thermal ALD of Ru on Ru(0001) from Ru(cymene)(chd), then HCHO, doses: 10 Pa for 2 s then 100 Pa for 10 s, with 5 s purges, chd: 1,3-cyclohexadiene, cymene: p-cymene by a mean-field microkinetic model on r2SCAN+rVV10//rev-vdW-DF2 (worse than guessing on published processes) (remark: this model missed its lab check; the model has no sink for the precursor's carbon, so any that stays limits growth; no growth of Ru, with solid C favoured; that may be false, as this functional puts deposition too far uphill) => net Ru gain per ALD cycle at a substrate temperature of 200 °C 0.00 atoms/nm²